First-principles data

crystal, symmetry, method, volume [Å³ per atom]
CsCuCl2, P1, r²SCAN+rVV10, 26.1